We ran r²SCAN on omeiite (OsAs2) (at 600 K) and found that its wavenumber below which vibrational modes carry 50% of the heat current is 94 cm-1 and its wavenumber below which vibrational modes carry 90% of the heat current is 204 cm-1.
When K2NiAs2 (potassium nickel arsenide) [#63] (at 300 K) is calculated with r2SCAN+rVV10, the wavenumber below which vibrational modes carry 50% of the heat current is 33 cm-1 and the wavenumber below which vibrational modes carry 90% of the heat current is 120 cm-1.
We ran r2SCAN+rVV10 on Cs4Pa3US12 (cesium protactinium uranium sulfide) [#229] (at 600 K) and found that its wavenumber below which vibrational modes carry 50% of the heat current is 56 cm-1 and its wavenumber below which vibrational modes carry 90% of the heat current is 123 cm-1.
We ran r²SCAN on Ba2ZrTiO6 (barium zirconium titanium oxide) [#225] (at 300 K) and found that its wavenumber below which vibrational modes carry 50% of the heat current is 113 cm-1 and its wavenumber below which vibrational modes carry 90% of the heat current is 276 cm-1.